Calculated properties

## C in Fd-3m, Hf on C's site, neutral, 1e20 defects/cm³
r2SCAN + T-matrix and Boltzmann transport results
remark: this method missed its lab check
mean phonon-defect scattering rate at 4 THz (force-constant perturbation only): 0.48 ns⁻¹
mean phonon-defect scattering rate at 6 THz (force-constant perturbation only): 2.6 ns⁻¹
mean phonon-defect scattering rate at 8 THz (force-constant perturbation only): 9.9 ns⁻¹
mean phonon-defect scattering rate at 12 THz (force-constant perturbation only): 120 ns⁻¹
mean phonon-defect scattering rate at 16 THz (force-constant perturbation only): 200 ns⁻¹
mean phonon-defect scattering rate at 24 THz (force-constant perturbation only): 140 ns⁻¹

## α-alumina, Asᵢ center, q = +3, defect density 1×10²⁰ cm⁻³, without phonon-carrier scattering
PBEsol (partly with r2SCAN force constants) + T-matrix and Boltzmann transport results
remark: the same calculation in r2SCAN missed its lab check on dopants that give free carriers; the defect's scattering is probably a little low
mean phonon-defect scattering rate at 2 THz (force-constant perturbation only): 1.5 ns⁻¹
mean phonon-defect scattering rate at 3 THz (force-constant perturbation only): 7.7 ns⁻¹
mean phonon-defect scattering rate at 4 THz (force-constant perturbation only): 31 ns⁻¹
mean phonon-defect scattering rate at 6 THz (force-constant perturbation only): 310 ns⁻¹
mean phonon-defect scattering rate at 8 THz (force-constant perturbation only): 310 ns⁻¹
mean phonon-defect scattering rate at 12 THz (force-constant perturbation only): 280 ns⁻¹

## beta-silicon carbide, La_Si center, neutral charge state, 1 unpaired electron, defect concentration 1 × 10²⁰ cm⁻³
PBEsol (partly with r2SCAN force constants) + T-matrix and Boltzmann transport results
remark: the same calculation in r2SCAN missed its lab check; leaves out scattering by the defect's spin or reorientation; from a small supercell, whose images affect the defect strongly; sensitive to a small gap between the defect's levels
mean phonon-defect scattering rate at 2 THz (force-constant perturbation only): 7.1 ns⁻¹
mean phonon-defect scattering rate at 3 THz (force-constant perturbation only): 730 ns⁻¹
mean phonon-defect scattering rate at 4 THz (force-constant perturbation only): 81 ns⁻¹
mean phonon-defect scattering rate at 6 THz (force-constant perturbation only): 140 ns⁻¹
mean phonon-defect scattering rate at 8 THz (force-constant perturbation only): 130 ns⁻¹
mean phonon-defect scattering rate at 12 THz (force-constant perturbation only): 61 ns⁻¹

## monoclinic gallium oxide, Co_Ga center, octahedral Ga site, neutral charge state, defect concentration 1 × 10²⁰ cm⁻³
HSE06 (partly with r2SCAN force constants) + T-matrix and Boltzmann transport results
remark: the same calculation in r2SCAN missed its lab check
mean phonon-defect scattering rate at 1.5 THz (force-constant perturbation only): 0.33 ns⁻¹
mean phonon-defect scattering rate at 2 THz (force-constant perturbation only): 1.2 ns⁻¹
mean phonon-defect scattering rate at 3 THz (force-constant perturbation only): 4.5 ns⁻¹
mean phonon-defect scattering rate at 4 THz (force-constant perturbation only): 22 ns⁻¹
mean phonon-defect scattering rate at 6 THz (force-constant perturbation only): 47 ns⁻¹